hexagonal germanium oxide, magnesium on the germanium site by HSE06 (remark: this charge state isn't settled) => r_min(Mg–O), charge state q = +4 2.04 Å, off-center distance of the Mg dopant, charge state +4 2.43 Å, r_min(Mg–O), charge state q = +3 1.86 Å, off-center distance of the Mg dopant, charge state +3 2.28 Å, r_min(Mg–O), charge state q = +1 1.87 Å, off-center distance of the Mg dopant, charge state +1 1.67 Å